1. tetragonal Ba1 Gd2 O5 Pd1 (P4/mbm): DFT (PBE) magnetic moment 0.00 μB per atom
2. orthorhombic Cs4 Mn1 S4 (Immm): r2SCAN+rVV10 density 3.61 g/cm³, energy above competing phases 126 meV/atom, cohesive energy 3.25 eV/atom
3. tetragonal In5 Rh1 Y1 (P4/mmm): DFT (PBE) magnetic moment 0.00 μB per atom
4. orthorhombic Br2 In1 K1 (Pnma): r2SCAN+rVV10 volume 33.2 Å³ per atom
5. CsW2Cl7 (P42/mmc): r2SCAN+U+rVV10 volume 25.5 Å³ per atom
6. rhombohedral Ni1 Pt1 Te2 (R-3m): DFT (r2SCAN) shear modulus 18 GPa, Young's modulus 48 GPa
7. rhombohedral Na1 Pt2 Se3 (R-3m): DFT (r2SCAN) formation energy -0.67 eV per atom
8. monoclinic Cr1 Mn1 O4 (P2<sub>1</sub>/c): DFT (r2SCAN) (remark: the magnetic order is undecided) magnetic moment 0.00 μB per atom; vs lab value: Mn0.5Cr0.5O2 (alloy, orthorhombically distorted rutile, CaCl2 type, Pnnm): saturation moment per atom = 0.107 μB
9. tetragonal Nb3 S2 Ti2 (I4/mmm): DFT (r2SCAN) volume 17.2 Å³ per atom
10. TaRe2Al (Fm-3m): DFT (r2SCAN) magnetic moment 0.00 μB per atom
11. orthorhombic Lu1 Tl2 (Cmmm): DFT (r2SCAN) volume 25.6 Å³ per atom
12. monoclinic Cl6 Cs1 Ta1 (C2/c): DFT (r2SCAN) volume 30.1 Å³ per atom
13. orthorhombic Cs1 Rb1 S2 Te1 (Pmn2<sub>1</sub>): r2SCAN+rVV10 density 4.11 g/cm³, energy above competing phases 30 meV/atom, cohesive energy 3.04 eV/atom
14. triclinic Cl12 K2 Pt5 (P-1): hybrid DFT (HSE06) calculated least direct gap 2.74 eV
15. Pb2MnHfO6 (R3): DFT (r2SCAN) calculated band gap 1.94 eV
16. KVMoCl6 (P3): r2SCAN+rVV10 density 2.74 g/cm³, energy above competing phases 25 meV/atom, cohesive energy 3.85 eV/atom